According to hybrid DFT (HSE06), InS₂Sc (R3m, rhombohedral) has a length of lattice vector a of 3.733 Å, a lattice constant c of 22.62 Å, a density of 4.085 g/cm^3, an average nearest-neighbor distance of 2.722 Å, a minimum distance from S to its nearest neighbors of 2.584 Å and a maximum distance from S to its first-shell neighbors of 2.597 Å.